| formula | symmetry | case | method | remark | specific surface energy [J m⁻²] |
|---|---|---|---|---|---|
| monoclinic indium niobate(001) slab | - | 10.3 Å film | MACE-MPA-0 (machine-learned potential) | - | 1.06 |
| Al$_2$NP(10$\bar{1}$0) slab | R$\bar{3}$m, #166 | 5.5 Å film | DFT-r2SCAN | doubtful: it includes the strain energy of another functional's geometry | 0.31 |
| Co$_2$Pd intermetallic | P$\bar{3}$m1, #164 | (11$\bar{2}$0)-oriented surface, 3.8 Å film | DFT-PBEsol | doubtful: it includes the strain energy of another functional's geometry | 2.30 |
| ordered Al$_{0.25}$Ga$_{0.75}$N(010) slab | Cm, #8 | 4.7 Å film | DFT-r2SCAN | doubtful: it includes the strain energy of another functional's geometry | 2.27 |
| molybdenum mononitride(11$\bar{2}$0) slab | P6$_3$/mmc, #194 | 5.6 Å film | DFT (LDA) | - | 2.84 |
| ordered Sb$_2$Se$_{1.5}$Te$_{1.5}$(010) slab | C2/m, #12 | 4.1 Å film | DFT-PBEsol | - | 0.23 |
| α-PbO2-type stannic oxide(001) slab | Pbcn, #60 | 13.1 Å film | SevenNet-0 (machine-learned potential) | - | 1.32 |
| copper chromium disulfide(11$\bar{2}$0) slab | R3m, #160 | 5.3 Å film | DFT-PBE | - | 0.62 |
| NaCl-type sodium hydride(110) slab | - | 6.8 Å film | DFT-PBE | - | 0.46 |
| rock-salt ScN | Fm-3m | (001) surface, 6.7 Å film | PET-OMat-S (machine-learned potential) | - | 1.17 |
| MnP-type PdGe | Pnma | (010) surface, 7.0 Å film | PET-MAD-S 1.6 (machine-learned potential) | - | 1.18 |
| Ag2ZnSnO4 | C2/m | (010) surface, 6.4 Å film | MACE-MPA-0 (machine-learned potential) | - | 0.74 |
| platinum nickel silicide PtNiSi$_2$ | Pmc2$_1$, #26 | (010)-oriented surface, 17.6 Å film | DFT-PBEsol | doubtful: it includes the strain energy of another functional's geometry | 2.45 |
| ordered K$_{0.4}$Na$_{0.6}$Cl(100) slab | I4/mmm, #139 | 6.3 Å film | DFT-PBEsol | - | 0.28 |
| Hf$_4$Al$_2$CN(11$\bar{2}$0) slab | P$\bar{3}$m1, #164 | 8.0 Å film | PET-OMat-S (machine-learned potential) | - | 1.98 |
| FeSi-type PtAl(001) slab | - | 4.9 Å film | DFT-PBEsol | - | 1.65 |
| LaNbO4 | I41/a | (001) surface, 11.7 Å film | DFT-PBEsol | - | 0.76 |
| fcc Ir | Fm-3m | (001) surface, 13.4 Å film | DFT-PBEsol | - | 3.41 |
| purple gold (Al$_2$Au) | - | (111)-oriented surface, 10.4 Å film | DFT-PBEsol | - | 1.22 |
| TaSiC2 | R3m | (11-20) surface, 9.6 Å film | DFT-PBE | doubtful: it includes the strain energy of another functional's geometry | 1.88 |
| PdNiGeSi(100) slab | Pmn2$_1$, #31 | 6.8 Å film | DFT-PBE | doubtful: it includes the strain energy of another functional's geometry | 1.37 |
| indium aluminum arsenide In$_2$AlAs$_3$ | I$\bar{4}$m2, #119 | (100)-oriented surface, 6.3 Å film | DFT-PBEsol | - | 0.67 |
| thorium diantimonide(100) slab | P4/nmm, #129 | 10.9 Å film | r2SCAN+rVV10 | doubtful: it includes the strain energy of another functional's geometry | 1.24 |
| CuPt-ordered Ga$_{0.5}$Al$_{0.5}$As(11$\bar{2}$0) slab | - | 10.2 Å film | DFT-r2SCAN | doubtful: it includes the strain energy of another functional's geometry | 0.79 |